Calculated properties

the gas-phase dissociative electron attachment e⁻ + AlMe3(NCMe) → AlMe3⁻ + MeCN (NCMe: acetonitrile) was studied in r2SCAN-D4//ωB97X-D3(BJ) (remark: not checked against measurements), where its thermochemical threshold energy at 0 K equals 0.72 eV.

Within r2SCAN-D4//ωB97X-D3(BJ), the gas-phase ion-pair formation e⁻ + AlMe(NCO) → Al(NCO)⁺ + CH3⁻ + e⁻ (remark: not checked against measurements) is found to have a thermochemical threshold energy at 0 K of 10.63 eV.

Within CCSD(T)//ωB97X-D3(BJ), the gas-phase dissociative ionization e⁻ + POCl → PCl⁺ + O + 2 e⁻ (remark: not checked against measurements) is found to have a thermochemical threshold energy at 0 K of 15.67 eV.

Within CCSD(T)//ωB97X-D3(BJ), the gas-phase dissociative ionization e⁻ + AlEt3 → AlEt2 + C2H5⁺ + 2 e⁻ (remark: not checked against measurements) is found to have a thermochemical threshold energy at 0 K of 11.38 eV.

the gas-phase dissociative ionization e⁻ + HfH(iPr)3 → HfH(iPr)2⁺ (rearranged) + iPr + 2 e⁻ was studied in r2SCAN-D4//ωB97X-D3(BJ) (remark: not checked against measurements), where its thermochemical threshold energy at 0 K equals 8.23 eV.

the BBr2⁺ + SH + 2e⁻ channel in electron ionization of gas-phase BBr2(SH) was studied in PBE0-D3(BJ)//ωB97X-D3(BJ) (remark: not checked against measurements), where its thermochemical threshold energy at 0 K equals 11.61 eV.

Within PBE0-D3(BJ)//ωB97X-D3(BJ), the gas-phase dissociative ionization e⁻ + CHF2CF2 → C2HF3⁺ + F + 2 e⁻ (parent molecule: 1,1,2,2-tetrafluoroethyl radical) (remark: not checked against measurements) is found to have a thermochemical threshold energy at 0 K of 12.37 eV.

the gas-phase ion-pair formation e⁻ + BH3(OMe2) → BH2(OMe2)⁺ + H⁻ + e⁻ was studied in PBE0-D3(BJ)//ωB97X-D3(BJ) (remark: not checked against measurements), where its thermochemical threshold energy at 0 K equals 8.70 eV.